Within RPBE, interfacial V in the Rh(111)/Al2O3(0001) coincidence interface (alpha polymorph of Al2O3, Al-terminated) (interfacial solute density of one atom per 0.75 nm², 3:1 surface cells in coincidence at 30°, Al2O3 side strained by -2.2% and -2.2%) (remark: not checked against measurements; an idealized interface, with no sites tried inside the Al2O3; the cell's two interfaces act on each other across the thin layer) is found to have an energy change on moving the solute from a substitutional site in bulk Rh to the most stable segregation site of -0.36 eV. Nb at the Σ3 (112)[1-10] symmetric tilt grain boundary in fcc Rh (one solute atom per 0.71 nm²) was studied in r2SCAN (remark: this method missed its lab check), where its energy change on moving the solute from a substitutional site in bulk Rh to the most stable segregation site equals 0.08 eV. Ta at the Rh/TiN coincidence phase boundary with (111) planes facing each other and Ti-terminated TiN (interfacial solute density of one atom per 1.00 nm², 16:13 surface cells in coincidence at 13.9°, TiN side strained by -0.4% and -0.4%) was studied in RPBE (remark: not checked against measurements; an idealized interface, with no sites tried inside the TiN), where its energy change on moving the solute from a substitutional site in bulk Rh to the most stable segregation site equals 0.15 eV.